Computed values

ordered Sn0.25Si0.75 (R-3m), ε_biax = -3% in the (0001) plane
functional: PBEsol
remark: without LO-TO splitting
highest phonon wavenumber at q = 0 (without LO–TO splitting): 480 cm⁻¹

K3GeSe3 (C2/m), ε_biax = -1.2% in the (010) plane
functional: PBEsol
lowest zone-center optical phonon frequency (negative if imaginary): 48.47 cm⁻¹
⟨ε_∞⟩: 4.617
orientationally averaged refractive index in the long-wavelength limit: 2.149

ordered Al0.5In0.5NbO4 (Cm)
functional: PBEsol
m_e*: 2.07 m₀

Y3Ag2Ga (P4/mmm)
functional: PET-OMat-S (machine-learned potential)
remark: without LO-TO splitting
highest phonon wavenumber at q = 0 (without LO–TO splitting): 148 cm⁻¹

WTaHf2S4Se4 (C2/m)
functional: rVV10
atomic volume: 22 Å³ per atom

BiSbS2O2 (Cmcm)
functional: LDA
calculated band-gap energy: 0.0 eV

Ta2Ni2Sn (Cmmm)
functional: r2SCAN-L
density of states within about 0.2 eV of the Fermi energy: 0.672 states/eV per atom

InNb4C2S (P-6m2)
functional: PBEsol
calculated band-gap energy: 0.0 eV

AlIn2Ir3 (P4/mmm)
functional: r²SCAN
lowest zone-center optical phonon frequency (negative if imaginary): 62.91 cm⁻¹

Al3GaN3P (Cm)
functional: r²SCAN
remark: without LO-TO splitting
highest phonon wavenumber at q = 0 (without LO–TO splitting): 662 cm⁻¹

ordered Ru2NiAl1.5Ga1.5 (I4/mmm)
functional: r²SCAN
longitudinal wave velocity of the polycrystalline aggregate: 6.263 km s⁻¹
S-wave velocity of the polycrystalline material: 3.451 km s⁻¹
elastic Debye temperature θ_D: 488.1 K

MoZrTi6C4 (R3m)
functional: PBEsol
formation energy per atom: -0.6 eV/atom